DFT results

## Si solute at the Σ5(210)[001] STGB in bcc Mo, solute concentration at the boundary of 1 atom/0.89 nm²
r²SCAN results
remark: not checked against measurements
E$_{seg}$^FS (substitutional site in bulk Mo → as-cleaved surface site, negative = bound): -1.72 eV

## interfacial Cu in the Mo(110)/Ta-TaN(0001) coincidence interface (Ta-terminated TaN, WC structure type), 1.05 nm² of interface per solute atom, surface cell ratio 15:14, relative rotation 0.4°, residual TaN strain 1.4% / -0.7%
r²SCAN results
remark: not checked against measurements; an idealized interface, with no sites tried inside the TaN; the host has moments that may be an artifact
free-surface segregation energy of a solute from a substitutional site in bulk Mo to the Mo fracture surface (negative if bound): -0.89 eV

## aluminum at the coincidence-lattice interface of molybdenum (110) with the nitrogen-terminated (111) face of TiN, 0.98 nm² of interface per solute atom, surface cell ratio 14:13, relative rotation 0.8°, residual TiN strain 0.2% / -2.7%
r²SCAN results
remark: not checked against measurements; an idealized interface, with no sites tried inside the TiN; the fracture surfaces are metastable
free-surface segregation energy of a solute from a substitutional site in bulk Mo to the TiN fracture surface (negative if bound): -1.71 eV